Computed values

splitting of surface-bound CH₃CHCH into surface-bound CH₃CCH and one hydrogen adatom on the (001) face of beta-Mo₂N terminated by molybdenum and nitrogen by rev-vdW-DF2 (remark: this method missed its lab check) => activation energy from the adsorbed reactant 0.32 eV
decomposition of surface-bound AlF₂ to surface-bound AlF and fluorine adatom on Mo(111) by optB88-vdW//rev-vdW-DF2 (remark: the same calculation in rev-vdW-DF2 missed its lab check) => activation energy from the adsorbed reactant 0.71 eV
reaction cyclo[CH(SiH2)CHCHCHCH]* → cyclo[CH(SiH)CHCHCHCH]* + H* on Si-terminated ZrSi2(021) (axes c < a < b) by RPBE//rev-vdW-DF2 => activation energy from the adsorbed reactant 0.56 eV
the reaction RhI3* → RhI2* + I* on Al/Rh-terminated RhAl(110) by rev-vdW-DF2 (remark: this method missed its lab check) => activation energy from the adsorbed reactant 0.09 eV, saddle-point energy with respect to the gaseous reactant -6.14 eV
reaction Ti(N(CH3)2)2Cl2* → Ti(N(CH3)2)Cl2* + N(CH3)2* on N/Ti-terminated TiN(100) by optB88-vdW//rev-vdW-DF2 (remark: the same calculation in rev-vdW-DF2 missed its lab check) => activation energy from the adsorbed reactant 1.62 eV, saddle-point energy with respect to the gaseous reactant -2.00 eV
elementary step CH₃CH(CH₃)O* + * → CH₃CHCH₃* + O* on C54-TiSi₂(111) with Si termination by RPBE//rev-vdW-DF2 => activation energy from the adsorbed reactant 1.24 eV
reaction Al(Me-amd)(C2H5)* → Al(Me-amd)* + C2H5* on Al-terminated θ-CuAl2(001), Me-amd: N,N'-dimethylacetamidinate by r2SCAN+rVV10//rev-vdW-DF2 (remark: the same calculation in rev-vdW-DF2 missed its lab check) => activation energy from the adsorbed reactant 0.57 eV
F atom transfer from adsorbed SiClF₃ to the Si-terminated NiSi₂(111) surface, leaving SiClF₂* by r2SCAN+rVV10//rev-vdW-DF2 (remark: the same calculation in rev-vdW-DF2 missed its lab check) => activation energy from the adsorbed reactant 1.08 eV, saddle-point energy with respect to the gaseous reactant 0.79 eV